First-principles data

DFT (PBEsol) gives the (111) surface of fluorite-type PtSn2 in Fm-3m (14.9 Å film) a vacuum work function of 4.13 eV.